First-principles data

r²SCAN on HSE06 geometries run on h-boron nitride in P6₃/mmc, C_{N}-C_{B} associate, at the measured lattice, charge +1, spin 1/2, about C2v symmetry, nucleus: B with 3 N at 1.43 to 1.51 Å, 2.85 Å from the atom with the most spin, mean of 2 alike (remark: in a test radical the isotropic part was over 25% off the all-electron value) finished: ¹¹B isotropic HFCC = -3.68 MHz, axial part b of the boron-11 hyperfine tensor (where A∥ = a + 2b) = -0.27 MHz